Computed values

crystal; space group; system; theory; remark; result
SF6 on aminated m-HfO2(001) (3.8 bridging NH2 and 3.8 bridging OH per nm²); -; coverage 0.95 per nm², intact; r2SCAN+rVV10; the surface is metastable, as it has a lower form; "d_min(F_ads-Hf_surf) 2.96 angstrom; maximum change in S–F bond length upon adsorption 0.012 angstrom"
ordered Hf0.5Zr0.5O2; Pc, no. 7; Y_Hf–Y_Zr complex, polar orthorhombic phase, Hf and Zr in alternate (001) planes, charge -1, spin 1/2, about C1 symmetry, nucleus: Hf with 7 O at 2.06 to 2.22 Å, 2.12 Å from the atom with the most spin; PBEsol on HSE06 geometries; this charge is never the stable one; spin density integrated over the atom's Voronoi cell -0.009 electrons
α-cristobalite SiO2(101) with 4.9 single silanols per nm²; -; "band of the Si-O stretch of OH bonded to Si (mixed with the bend of OH bonded to Si; motion of the slab's own bonds; the lower in wavenumber of 2 such; 3 modes per cell) at the reacting site after the step O-MoOCl3* + H → O-MoOCl2* + HCl (earlier: MoOCl4 binds at O-H and loses Cl as HCl), 1.6 nm² cell"; PBEsol; "such values missed their lab check in r2SCAN+rVV10; the product may have lower forms"; intensity-weighted mean harmonic frequency 885 1/cm
a-Si2N2O with surface densities of 1.7 NH2, 3.4 OH and 3.4 NH per nm²; -; recoil ejection of NH from the surface, kick along the outward normal to the group NH as a whole, which has 2 N-Si bonds to the surface and whose N lies 1.94 Å below the highest atom, 1.18 nm² cell at 0 K; r2SCAN molecular dynamics; "not checked against measurements; a learned potential made the glass; the threshold for a recoil of one of its atoms alone could be quite different"; "threshold recoil energy Eth 10.4 eV; threshold recoil energy normalized to the frozen-atom removal energy 1.40"
m-WO3(001), clean before modification, with 5.5 O nm⁻² converted to 2 Cl each; -; removal of one surface atom as WO2Cl2(g), 1.08 nm² cell; RPBE//r2SCAN+rVV10; "not checked against measurements; a rebuilt layer, which a real surface needn't reach; an upper bound"; minimum removal energy over the sites sampled, any ligands coming from the surface -0.85 eV
HfO2, tetragonal, S.G. P42/nmc, cation sites 6.25% Sr and 6.25% W; -; stress-free, one quasi-random Hf28Sr2W2O64 cell; r2SCAN+rVV10; the tetragonal cell is distorted, and is tetragonal only on average; "average Born effective charge of Sr 2.61 e; average Born effective charge of Hf 5.26 e; average Born effective charge of W 6.22 e; average Born effective charge of O -2.58 e"
(-111)-oriented HfF4 surface; -; reaction HfCl3* + F* → Hf vacancy + HfFCl3(g) at a top Hf atom (originally bonded to 6 F), 1.78 nm² cell; RPBE//r2SCAN+rVV10; "not checked against measurements; a state may be metastable"; ΔE_des of the etch product 0.53 eV
C diffusion along the (20-21)[1-210] symmetric tilt grain boundary in hcp Ru; -; -; PBEsol; the same calculation in r2SCAN missed its lab check; "energy of substitutional C above the most favourable C configuration there 1.73 eV; ΔE(C_i) relative to the most stable C state there 0.00 eV"